* loss of one I atom from adsorbed SiBr2I2 to the surface, forming SiBr2I* and I*, on Si-terminated Mo5Si3(110): harmonic transition-state theory on optB88-vdW//rev-vdW-DF2 (remark: the same calculation in rev-vdW-DF2 missed its lab check on barriers; a much lower path may exist; DFT didn't follow the whole path) log₁₀ of the forward rate constant kf (s⁻¹) at 200 °C -3.6, log₁₀ of the forward rate constant kf (s⁻¹) at 300 °C -0.7, log₁₀ of the forward rate constant kf (s⁻¹) at 400 °C 1.4, log10 kb (s⁻¹ per site, unit coverages) at 300 °C -5.1, log10 of the reaction probability per gas-surface collision at 300 °C 0.0
* lone Co atom adsorbed on Ir(111) with both in-plane lattice constants expanded by 3%: RPBE (remark: not checked against measurements) activation energy for adatom hopping along the easiest direction 0.312 eV
* (0001) face of 4H-SiC fully covered with OH, one on each surface Si atom, ordered monolayer of the aminosilane C15H35NOSi (O-H* + R-SiMe2(NMe2) → O-SiMe2R* + HNMe2, R = 11-hydroxyundecyl): optB88-vdW on rev-vdW-DF2 geometries (remark: not checked against measurements; on the hexagonally stacked one of this polytype's two terraces; a small difference, which magnifies errors; at one density or more, the reference surface relaxed to a lower form) grafting energy per additional molecule between grafting densities of 2.04 and 2.44 nm⁻² (negative = favourable) -1.2 eV
* one Ta atom on free-standing monolayer 1H-MoS2 with one S vacancy in the upper face, at 2% biaxial tension, where it lands from above, in a periodic sheet of 80 atoms: HSE06+rVV10 on r2SCAN+rVV10 geometries HOMO energy referenced to vacuum at the atom-bearing face -5.08 eV, bottom empty electronic level, measured from the vacuum level on the side where the atom sits -4.44 eV